unsupported 8-cation-layer (011) slab cleaved from ferroelectric o-Hf0.5Zr0.5O2 (Pca21), polar axis c, Hf and Zr in alternate planes, 1×2 cell, with 1 × (F⁻ added on the positive face and O replaced by F on the negative face) per 75 Å² cell by LDA on r²SCAN+rVV10 geometries (remark: not checked against measurements; includes the effect of the field from its faces' net charge) -> excess energy per surface area (mean of both faces, relative to the crystal and free HF and H2O at 0 K) 1.419 J/m², energy relative to the bulk monoclinic (P21/c) phase and free HF and H2O at 0 K 458.4 meV per cation
suspended 2-cation-layer-thick membrane cut parallel to the (101) plane of polar orthorhombic HfO2 (Pmn2_1), indexed on a 3.4 × 5.1 × 3.8 Å cell, bare, faces named by its polarization as cut by one-shot HSE06 on r²SCAN+rVV10 orbitals and geometries (remark: not checked against measurements; the film left that phase as it relaxed, and what it became depends on the search) -> excess energy per surface area (mean of both faces, relative to the crystal) 1.173 J/m², energy relative to the bulk monoclinic (P21/c) phase 1092.7 meV per cation
unsupported 12-cation-layer (101) slab cleaved from ferroelectric o-ZrO2 (Pca21), polar axis c, bare, faces named by its polarization as cut by LDA on r²SCAN+rVV10 geometries (remark: not checked against measurements; the film left that phase as it relaxed, and what it became depends on the search) -> excess energy per surface area (mean of both faces, relative to the crystal) 1.946 J/m², energy relative to the bulk monoclinic (P21/c) phase 415.4 meV per cation, vacuum level at the polarization's positive face minus that at its negative face 0.01 eV
a free-standing (0001) film of 2 cation layers cut from wurtzite (P63mc) ZnO, 2×2 cell, with 1 × (O²⁻ added on the positive face and O²⁻ taken off on the negative face) per 36 Å² cell, faces named by its polarization as cut by LDA on r²SCAN+rVV10 geometries (remark: not checked against measurements; the film left that phase as it relaxed, and what it became depends on the search; the phase may yet survive in DFT) -> excess energy per surface area (mean of both faces, relative to the crystal) 0.789 J/m², energy relative to the bulk wurtzite (P63mc) phase 445.2 meV per cation, vacuum level at the polarization's positive face minus that at its negative face 0.00 eV